DFT results

Task: estimate the MS-PBEl result for PtAg₂Cu in Cmmm (fixed PtPd₂Cu cell).
Answer: N(E) within ~0.2 eV of EF 0.343 states/eV per atom and average Fermi velocity 7.747 10⁵ m/s

Q: What does r2SCAN-L give for W2RuNi in Pmm2 (+2% uniaxial strain along [001]) (remark: doubtful: the average over energy may be far from the value at the Fermi level itself, and can even change the other way)?
A: The N(E) within ~0.2 eV of EF is 0.972 states/eV per atom.

Q: What does SCAN give for TiNiCoAl in F-43m (pressurized to 8 GPa)?
A: The N(E) within ~0.2 eV of EF is 0.820 states/eV per atom and the average Fermi velocity is 2.937 10⁵ m/s.

Task: estimate the rSCAN result for Ba₂P in Fm-3m.
Answer: N(E) within ~0.2 eV of EF 0.630 states/eV per atom and average Fermi velocity 3.944 10⁵ m/s

Task: estimate the DFT (PBEsol) result for Ti₃CuN in P6₃/mmc.
Answer: N(E) within ~0.2 eV of EF 0.798 states/eV per atom, Voigt–Reuss–Hill shear modulus 77.71 GPa, Hill-averaged Young's modulus 199.7 GPa, elastic stiffness constant C11 299.5 GPa, elastic stiffness constant C12 95.84 GPa and elastic stiffness constant C13 75.62 GPa

Task: estimate the HSE06 hybrid DFT result for Zn₅InTe in P4/mmm.
Answer: N(E) within ~0.2 eV of EF 0.280 states/eV per atom

Q: What does DFT (PBEsol) give for Zr₃N₂ in R-3m (pressurized to 1.5 GPa) (remark: doubtful: the average over energy may be far from the value at the Fermi level itself, and can even change the other way)?
A: The N(E) within ~0.2 eV of EF is 0.550 states/eV per atom.

Q: What does DFT (PBEsol) give for Cu₂ZnSnSe₂Te₂ in Fmm2?
A: The N(E) within ~0.2 eV of EF is 0.116 states/eV per atom, the Voigt–Reuss–Hill shear modulus is 23.17 GPa, the Hill-averaged Young's modulus is 61.47 GPa, the Poisson's ratio from the Hill-averaged bulk and shear moduli is 0.326, the longitudinal wave velocity of the polycrystalline aggregate is 3.886 km/s and the polycrystalline transverse sound velocity is 1.973 km/s.

Q: What does r2SCAN meta-GGA give for SrCuPb in I41md?
A: The N(E) within ~0.2 eV of EF is 0.459 states/eV per atom.

Task: estimate the r2SCAN meta-GGA result for Ti5In in P-62m (-1% biaxial strain in the (0001) plane).
Answer: N(E) within ~0.2 eV of EF 0.820 states/eV per atom, energy relative to the unstrained structure 2.762 meV atom⁻¹ and half-trace of the in-plane stress tensor (compression negative) -2.470 GPa

Task: estimate the DFT-LDA result for KTlSi in P-6m2.
Answer: N(E) within ~0.2 eV of EF 0.124 states/eV per atom

Q: What does HSE06 hybrid DFT give for NiAs-type titanium(II) selenide (-2% biaxial strain parallel to (11-20))?
A: The N(E) within ~0.2 eV of EF is 0.294 states/eV per atom, the energy relative to the unstrained structure is 6.704 meV atom⁻¹ and the half-trace of the in-plane stress tensor (compression negative) is -4.159 GPa.